Calculated properties

Compound  Case  Method  Remark  Result
a-SiO2 surface, OH coverage 4.1 nm⁻²  reaction O-H* + SiMe3(NEt2) → O-SiMe3* + HNEt2 (first ligand exchange), in-plane supercell area 1.45 nm²  r2SCAN+rVV10  one patch of a glass that a learned potential made; the reference surface relaxed to a lower form  length of the new Si-O bond in the product 1.69 Å
H-terminated Si(111) (one H per surface Si atom)  etch step (*Si)2Si(OH)2 + H2O(g) → (*Si)Si(OH)3 + *SiH (H2O breaking the Si-Si back bond; once the site has reacted with 1 H2O), A_cell = 1.15 nm²  r2SCAN+rVV10  -  length of the new Si-O bond in the product 1.65 Å; length of the new Si-H bond in the product 1.48 Å